Calculated properties

formula; symmetry; system; method; result
TiS; P63/mmc; P substituting for S, 1 in 18; LAK; average DOS within approximately ±0.4 eV of the Fermi level 0.614 states/eV per atom
MgTl2ZnF6; P4/mmm; -; r2SCAN+SOC; "calculated largest energy gap near the Fermi level 4.081 eV; calculated ε(lowest unoccupied) − ε(highest occupied) 4.081 eV"
PtAuBi2; R-3m; (11-20) face, film 4.0 angstroms in thickness; PBEsol; surface energy γ 0.72 J/m2
Ta2AuAl; I4/mmm; (100) face, film 5.8 angstroms in thickness; HSE06; work function Φ 4.14 eV
Pt2AuCu2Pd3; C2/m; -; PBEsol; atomic volume 14.3 Å^3/atom
Cu4Hg2Sn2SeSTe6; Cm; -; PBEsol; ΔHf -0.15 eV/atom
YCuS2; P2_1/c; -; r2SCAN+D3(BJ)-ATM; "calculated largest energy gap near the Fermi level 1.538 eV; calculated ε(lowest unoccupied) − ε(highest occupied) 1.538 eV"
V5Se8; C2/m; -; PBEsol; "unit cell dimension a 11.67 Å; lattice constant b 6.864 Å; unit-cell edge length c 8.153 Å"
YScAu2Ga2; -; (11-20) thin film, about 9 Å thick, with mercury in place of the outermost gold; PBEsol; "average distance from each atom to its closest neighbor 2.730 Å; thickness between the outermost atoms 7.157 Å; substituent–host nearest-neighbor distance in the film 2.694 Å"
ScVO4; Cmcm; Ti substituting for V, 1 in 6; PBEsol; substitution energy 1.24 eV
Ga2Al4N3P3; P3m1; Sn at the Ga position (4-fold site), 1 out of 8; HSE06; "calculated ε(lowest unoccupied) − ε(highest occupied) 0.000 eV; calculated largest energy gap near the Fermi level 0.218 eV"
2H-NbSe2; P6_3/mmc; Ga at the Nb position, 1 out of 8; r2SCAN+rVV10; substitution energy 2.46 eV